Computed values

G0W0@ωB97X-D3(BJ)//ωB97X-D3(BJ) gives gaseous As(OEt)2 (name: diethoxoarsenic) (remark: not checked against measurements) a binding energy of occupied level 1 (counted from the highest, with levels of like energy grouped) of 7.8 eV, a binding energy of occupied level 2 (counted from the highest, with levels of like energy grouped) of 10.1 eV, a binding energy of occupied level 3 (counted from the highest, with levels of like energy grouped) of 10.4 eV, a binding energy of occupied level 4 (counted from the highest, with levels of like energy grouped) of 10.7 eV, a binding energy of occupied level 5 (counted from the highest, with levels of like energy grouped) of 11.5 eV and a binding energy of occupied level 6 (counted from the highest, with levels of like energy grouped) of 11.5 eV. hybrid DFT (HSE06) predicts that Au on Si's site next to B on Si's site in diamond cubic Si (Fd-3m) (net spin 2 μB at charge 0 and 3 μB at charge -1) (remark: the spin is unsure; the pair isn't bound at some charges; from an extrapolated curve; such barriers missed their lab check, and real ones can be far lower) has a classical capture barrier from the configuration-coordinate curves (hole capture at charge -1) of 0.67 eV.